At the DFT-HSE06 level, interstitial C in alpha-quartz silica (charge -1, spin 1/2, about C1 symmetry, nucleus: O with 2 Si at 1.62 to 1.63 Å, 2.76 Å from the atom with the most spin) shows a net p spin on the atom (in its PAW sphere) of 0.009 electrons.

According to DFT-HSE06, N on O's site in monoclinic HfO2 in P21/c (charge +2, spin 1/2, on the O site with 3 Hf at a mean 2.08 Å, about C1 symmetry, nucleus: O with 1 N at 1.39 Å and 3 Hf at 2.26 to 2.28 Å, 1.39 Å from the atom with the most spin) has a net p spin on the atom (in its PAW sphere) of 0.082 electrons.